Al6PAs2Sb3 (Cm) by DFT-r2SCAN → density 3.828 g/cm³, mean distance to the nearest neighbour 2.490 Å, lattice constant a 21.66 Å, lattice constant b 4.167 Å, lattice constant c 7.219 Å, β of the conventional cell 109.4 °